Al₂SbAs (P-4m2), Nb-on-Al substitution (Nb(Al)), chemically ordered alloy / DD-RSH-CAM / distance from the Nb atom to its nearest neighbour, As (charge +1) 2.52 Å / displacement of the Nb atom from the lattice site (charge +1) 0.21 Å / distance from the Nb atom to its nearest neighbour, As (charge 0) 2.57 Å / displacement of the Nb atom from the lattice site (charge 0) 0.13 Å
luzonite AlGa₃As₄ (P-43m), Nb-on-Ga substitution (Nb(Ga)), chemically ordered alloy / DD-RSH-CAM / distance from the Nb atom to its nearest neighbour, As (charge +1) 2.49 Å / displacement of the Nb atom from the lattice site (charge +1) 0.03 Å / distance from the Nb atom to its nearest neighbour, As (charge 0) 2.53 Å / displacement of the Nb atom from the lattice site (charge 0) 0.01 Å